We ran ωB97M-V//ωB97X-D3(BJ) on gas-phase H<sub>2</sub>O activation by Mo(CH<sub>2</sub>CHCHCH<sub>2</sub>)<sub>2</sub> through oxidative addition to yield MoH(CH<sub>2</sub>CHCHCH<sub>2</sub>)<sub>2</sub>(OH) (remark: this method missed its lab check on activation energies) and found that its Δ‡H at 298 K (singlet PES, referenced to separated reactants) is 62.3 kJ/mol.
We ran ωB97M-V/SMD//B3LYP-D4 on the transition state in the aqueous cleavage of the Ge-Ge bond of Ge(GeH3)3-GeH3 (a cluster model of germanium) by HF2⁻ with NH4⁺ (3 further explicit waters, etchant at 1 mol/L, its parts already together, direct path with no adduct; at this point: Ge-F forms, Ge-Ge breaks and H transfer) and found that its Wiberg index of the scissile Ge–Ge bond to the leaving group is 0.27, its IAO partial charge of the central Ge is 0.34 e, its leaving Ge atom charge (IAO) is -0.24 e and its WBI(Ge–F, forming) is 0.41.
We ran RPBE ΔSCF on r2SCAN+rVV10 geometries on an O atom (bonded to Mo, and to 3 Mo of the surface) of intact adsorbed MoOCl4 on Mo(110), with half a layer of O in threefold hollows (2×1) (coverage 0.89 per nm²) (remark: its lab check passed, but had no case like this; partly dissociated, with a bond stretched by over 18%; at best metastable, as a reacted form is lower) and found that its E<sub>B</sub>(O 1s) (E<sub>F</sub> = 0, calibrated to one experimental line) is 530.73 eV.
We ran ωB97M-V with measured sublimation enthalpies and rev-vdW-DF2's formation energy of the solid on the reaction Ru(acac)2(CO)2(g) + Al(CH3)3(g) → RuAl(s) + 9/4 CHCCCH(g) + 6 CO(g) + 37/4 H2(g) (acac: acetylacetonate) (remark: this method missed its lab check) and found that its reaction enthalpy at 298 K is 15.19 eV.